Ba2MoO5 (barium molybdenum oxide) (P1, No. 1) by r2SCAN (remark: signs depend on the cell's orientation) -> EO coefficient r62 -0.90 pm/V, EO coefficient r53 -0.75 pm/V, EO coefficient r21 0.21 pm/V, EO coefficient r11 0.14 pm/V, EO coefficient r41 -0.10 pm/V, EO coefficient r52 0.07 pm/V